Simulation summary

bare TiN(100) slab, tricarbonyl(trimethylenemethane)ruthenium adsorbed on a full inhibitor layer of HCOOH (bound by HCOOH → CHO2* + ½ H2; 5.6 per nm²), less one molecule per cell,, in-plane cell area 1.78 nm²
functional: r²SCAN+rVV10
shortest distance from the molecule's O to the surface's Ti: 2.25 Å
height of the precursor's Ru relative to the undisturbed layer's topmost non-H atom: 2.5 Å
Bader net charge of the adsorbate: -0.02 e